DFT results

interstitial C near the interface of nitrided SiO2 on 4H-SiC(11-20), 2.3 Å into the 4H-SiC from interface 2, bonded to 1 C + 1 N + 1 Si at charge +2, bonded to 4 Si at charge -1 | DFT (r2SCAN) (remark: one site in one model; the defect moves or rebonds away from this site; its depth differs with its charge; the same calculation in HSE06 missed its lab check) | effective correlation energy U (negative for negative-U behavior), charge state +1 1.36 eV | effective correlation energy U (negative for negative-U behavior), charge state 0 1.73 eV